Simulation summary

Task: estimate the PET-OMat-S+D3(BJ) (machine-learned potential) result for CdBe7S5Se3 [P3m1].
Answer: lowest optical-branch frequency at the BZ center (negative for an imaginary mode) 35.75 cm⁻¹

Task: estimate the SevenNet-0+D3(BJ) (machine-learned potential) result for AgAlCl3Br [P1].
Answer: lowest optical-branch frequency at the BZ center (negative for an imaginary mode) 29.53 cm⁻¹